Calculated properties

Task: estimate the transition-state theory on rev-vdW-DF2//r2SCAN+rVV10 result for the reaction O-H* + MoCl5 → O-MoCl4* + HCl at a full inhibitor layer of butyltrihydroxysilane (bound by Si(nBu)(OH)3 + H* → SiC4H11O2* + H2O; 2.8 per nm²) on amorphous SiO2 with 4.1×10¹⁴ OH/cm² (A = 1.45 nm², P = 10 Pa) (remark: not checked against measurements; one patch of a glass that a learned potential made; the slab has a lower form; with estimated vibrations).
Answer: base-10 logarithm of the unimolecular rate constant from the adsorbed state in s⁻¹ at 400 °C 0.0